DFT results

According to HSE, Ga substituting for Zn in SrZn2 (P6/mmm) (1 in 24) has a substitution energy E_sub of -0.48 eV.

According to HISS, a slab cut parallel to the (001) plane of Au2Cu3Al2 (about 13 Å thick (on the ordered crystal's own axes), with Si for the outermost Al) has a work function φ of 5.30 eV.

At the r2SCAN+D3(BJ)+SOC level, a Bi substitutional on W (site 5 of 6) in Ta3W12Mo (C2/m, #12) (1 in 36) shows an electronic density of states near the Fermi level (within about 0.4 eV) of 0.363 states/eV per atom.

According to r²SCAN, TaNiSi (P-62m) has an a-axis lattice constant of 6.147 Å and a c-axis lattice parameter of 3.667 Å.

At the r²SCAN level, Mo2VSnS8 (Imm2) shows a net magnetization of 0.10 Bohr magnetons per atom.

At the HSE level, the (110) surface plane of Ge5Si (C2/m, #12) (7.6 Å film, hydrogen-capped) shows a computed minimum direct energy gap of 2.508 eV and a surface energy γ relative to the bulk crystal and gas-phase H2 of 0.335 J/m2.

At the r²SCAN level, a Rb substitutional on Ba in BaPtAuAs2 (Cmme, #67) (1 in 6) shows an electronic density of states near the Fermi level (within about 0.4 eV) of 0.314 states/eV per atom.

At the MACE-MPA-0 (machine-learned potential) level, the (110) surface plane of CsUAuSe3 (Cmcm, #63) (8.0 Å film) shows an E_surf of 0.35 J/m2.

According to PET-MAD-S 1.6 (machine-learned potential), a neutral Zn self-interstitial in Sr3Zn8Ga3 (P-1, #2) (28-atom cell, from the pure elements) has a formation energy E_f of -0.42 eV.

According to r²SCAN, the (100) surface plane of W7Ag (Cmmm, #65) (7.9 Å film) has a computed bandgap of 0.00 eV.

According to r²SCAN, YbNi2P2 (Fmmm) has a Voigt–Reuss–Hill shear modulus of 83.31 GPa, a modulus of elasticity (Hill average) of 209.3 GPa, a longitudinal acoustic velocity (polycrystalline average) of 5.456 km s⁻¹, a transverse elastic wave velocity in the polycrystal of 3.125 km s⁻¹ and an elastic Debye temperature θ_D of 431.8 K.

At the r²SCAN level, a Si substitutional on C (5-fold site) in magnesium sesquicarbide (C2/m, #12) (1 in 36) shows a substitution energy E_sub of 2.53 eV.